Computed values

crystal, symmetry, case, functional, remark, result
reaction [SbCl₂(OH)(H₂O)] + Cl⁻ + H⁺ ⇌ [SbCl₃(H₂O)] + H₂O in aqueous solution, -, -, ωB97M-V/SMD//B3LYP-D4 with no outer waters and a literature proton hydration energy, "not checked against measurements, and ωB97M-V/SMD's mean absolute error on binding constants is 8.1 log units", log10 of the equilibrium constant at 25 °C 4.2; standard Gibbs energy of reaction at 25 °C -24.2 kJ/mol
gaseous c-C3F6⁻, -, "doublet, anion of: hexafluorocyclopropane", ωB97X-D3(BJ), -, zero-point energy 0.778 eV
clean (0001) facet of Ru, -, "reaction [C5H7O2]* + HfCp2Cl2 → Cl* + [C5H7O2]Hf(C5H5)2Cl* (HfCp2Cl2 = dichlorobis(cyclopentadienyl)hafnium) at a full inhibitor layer of acetylacetone (enol) (bound by Hacac → C5H7O2* + ½ H2; 2.5 per nm²), less one molecule per cell,, simulation cell cross-section 1.57 nm²", optB88-vdW//r2SCAN+rVV10, not checked against measurements, transition-state energy (relative to the separated reactants) -0.49 eV; activation barrier (from the adsorbed state) 0.64 eV; reaction energy (from the separated reactants to the adsorbed products) -1.29 eV
a-Al₂O₃ (7.2 OH/nm²), -, "reaction Ta(NMe2)5 → Ta(NMe2)4* + NMe2* (Ta(NMe2)5 = pentakis(dimethylamido)tantalum), simulation cell cross-section 1.11 nm²", optB88-vdW//r2SCAN+rVV10, r2SCAN+rVV10 missed its lab check on barriers; a higher saddle may lie on the way; a lower path may exist; crowded by its periodic images; one patch of a glass that a learned potential made; other bonds change too; the slab has a lower form, transition-state energy (relative to the separated reactants) 1.07 eV
CH₃NCCH₂ on the Ru/Si-terminated CsCl-type RuSi(110) surface, -, -, detailed balance with unit sticking on rev-vdW-DF2, this method missed its lab check on binding energies, log10 of the desorption rate constant in s⁻¹ (200 °C) 0.3; log10 of the desorption rate constant in s⁻¹ (300 °C) 3.6; log10 of the desorption rate constant in s⁻¹ (400 °C) 5.9
amorphous In-Ga-Zn oxide (In:Ga:Zn = 1:1:4), -, "O atom (neighbours Zn at 1.94 Å (which has 4 O), Zn at 1.96 Å (4 O), Zn at 1.97 Å (4 O), Zn at 2.05 Å (5 O)), defect-free, quenched sample 4, 1 eV broadening, energy scale calibrated to ZnO's measured peak", r2SCAN with a full core hole, such values missed their lab check; a learned potential made the glass, onset of the O K-edge absorption (where the cross-section reaches 0.25 Mb) 531.96 eV; centroid of the O K-edge absorption (over 528 to 548 eV) 538.78 eV; peak energy of the O K-edge absorption (1st of 3 peaks) 534.2 eV; peak energy of the O K-edge absorption (2nd of 3 peaks) 539.1 eV; peak energy of the O K-edge absorption (3rd of 3 peaks) 546.0 eV
Ir, Fm-3m, "interstitial He at the 1/2⟨110⟩ edge dislocation, Burgers vector 1/2⟨110⟩, line along ⟨112⟩, glide plane (111), one defect per 9.4 Å of line", RPBE on PBEsol geometries, the same calculation in r2SCAN missed its lab check in other metals, binding energy to the dislocation (positive if they attract) 3.17 eV
gaseous SiF(NMe2)3, -, name: tris(dimethylamino)fluorosilane, ωB97M-V without VV10//ωB97X-D3(BJ), not checked against measurements, mean static electronic polarizability 18.5 Å³
clean (110) facet of Mo, -, "reaction Ru(tmm)(CO)3 → Ru(tmm)(CO)2* + CO* (Ru(tmm)(CO)3 = tricarbonyl(trimethylenemethane)ruthenium) at a full inhibitor layer of acetic acid (bound by AcOH → C2H3O* + O* + ½ H2; 3.9 per nm²), less one molecule per cell,, cell footprint 1.54 nm², gas pressure set to 10 Pa", transition-state theory on optB88-vdW//r2SCAN+rVV10, "not checked against measurements; from a constrained structure, not a true saddle; the inhibitors move aside, over an unknown barrier; the top may be a constrained point on the way into the layer; with estimated vibrations", log10 of the rate constant of the reaction from the adsorbed state in s⁻¹ (250 °C) -0.9
gas-phase dissociative electron attachment e⁻ + HtBu-amd → tBu-amd⁻ + H, -, "parent molecule: N,N'-di-tert-butylacetamidine", B2GP-PLYP-D3(BJ)//ωB97X-D3(BJ), not checked against measurements, thermochemical threshold energy at 0 K 2.14 eV
tetragonal P42/nmc ZrO₂ with Sb substituting 12.5% of the cation sites and charge-compensating vacancies on 3.12% of the O sites, -, "fully relaxed, single Zr₂₈Sb₄O₆₂ SQS", DFT-r2SCAN, "the same calculation in r2SCAN+rVV10 missed its lab check; the tetragonal cell is distorted, and is tetragonal only on average", mean static permittivity (at fixed strain) 37.0; lowest principal static permittivity (at fixed strain) 24.3; middle principal static permittivity (at fixed strain) 41.2; highest principal static permittivity (at fixed strain) 45.5
otherwise H-saturated 4H-SiC(000-1), -, "reaction SiCl2(g) → SiCl2* (addition to dangling bonds; one Si atom bonds to the bare site) at a bare C atom, neighbouring C capped by H, 0.98 nm² simulation cell", r2SCAN+rVV10, not checked against measurements, reaction energy (from the separated reactants to the product) -2.59 eV